{"compound": "Ca6SeTe5", "space_group": "C2/m", "system": "(010) surface, 19.8 Å film", "method": "vdW-DF3-opt2", "electron affinity [eV]": 3.3}
{"compound": "InGeS₃", "space_group": "P3̄1m", "system": "ultrathin sheet, 1L nanosheet", "method": "HSE06+D3", "electron affinity [eV]": 4.1}